[r2SCAN meta-GGA] triclinic Zr4Ir12B15 (space group P-1): ρλ figure of merit along the worst transport axis = 115 ×10⁻¹⁶ Ω m²
[r2SCAN meta-GGA] orthorhombic Mg6RhAu5 (space group Cmmm): ρλ figure of merit along the worst transport axis = 11.0 ×10⁻¹⁶ Ω m²
[r2SCAN meta-GGA] LaFeGe3 (space group I4mm): ρλ figure of merit along the worst transport axis = 24.7 ×10⁻¹⁶ Ω m², spin polarization P of the electric current = 50 %
[r2SCAN meta-GGA] orthorhombic La3PtGa10 (space group Pmmm): ρλ figure of merit along the worst transport axis = 72.2 ×10⁻¹⁶ Ω m²